Simulation summary

Calculations on MoV5Ge2B (#38) with r2SCAN meta-GGA yield a net magnetic moment of 0.0 μB per atom.

With r²SCAN+rVV10, we obtain for BiBaO2Br (#141) a net magnetic moment of 0.0 μB per atom.

With r2SCAN meta-GGA, we obtain for Al4Pt15Np (#83) (remark: the magnetic order is undecided) a net magnetic moment of 0.0 μB per atom.

Calculations on KPtSb (P63/mmc) with r²SCAN+rVV10 yield a net magnetic moment of 0.0 μB per atom.